Q: What does r2SCAN+rVV10 give for Cu<sub>2</sub>CdSnTe<sub>2</sub>Se<sub>2</sub>(111) surface [Fmm2, orthorhombic] (top layer half a plane of Se, then Cu and, on the other side, top layer half a plane of Se, then Cd)?
A: The mean surface energy is 0.59 J/m² and the mean tensile surface stress averaged over directions is 0.4 N/m.

Experiment gives Ge (diamond, Fd-3m) an electron affinity of 4 eV (300 K).
Task: estimate the DFT-r2SCAN result for Ge-III(100) surface (top layer Ge, then Ge, Ge and Ge, from the bulk band edges).
Answer: electron affinity 4.2 eV

Q: What does DFT-r2SCAN give for an isolated Si solute atom in gamma TiAl (remark: it replaces Al; with a chemical potential of -0.74 eV for the replaced atom)?
A: The heat of solution from its element is -1.07 eV.

Task: estimate the DD-RSH-CAM result for a substitutional Cd impurity at the Ga site in GaN.
Answer: emission width at 300 K (electron capture at charge 0) 0.44 eV

Q: What does DFT-r2SCAN give for a neutral vacancy on the Mo sublattice in ZrMoGe [Pnma, orthorhombic] (Mo-rich)?
A: The defect formation energy is 1.7 eV.

Task: estimate the r2SCAN with HSE06 band edges result for F on O's site in Dy2O3 [Ia-3] (in the growth that favours it most) (remark: further charges may be stable).
Answer: formation energy with Fermi level in mid gap -1.45 eV

Task: estimate the DFT-r2SCAN result for zinc-blende AlP [F-43m].
Answer: nearest neighbours (Al–P) 2.37 Å

Q: What does r2SCAN+rVV10 give for C<sub>8</sub>H<sub>8</sub>CoN<sub>4</sub>O<sub>2</sub>S<sub>2</sub>(010) surface [P2<sub>1</sub>/c, monoclinic] (top layer H, then H and C)?
A: The moment within spheres of topmost atoms (Co) is 2.44 μB.